Calculations on Al3Ga4Ba4Si (I-42m) with PBEsol+D3(BJ) (remark: doubtful: it includes the strain energy of another functional's geometry) yield an energy of mixing from BaGaAl and BaGaSi in the P4/nmm structure of 13.83 meV/atom.